Na<sub>2</sub>MgGeTe<sub>4</sub> [I-4]; r²SCAN (remark: doubtful: it relaxed to a cell whose proportions differ from the given one's by over 8%); Debye temperature derived from elastic moduli: 113.0 K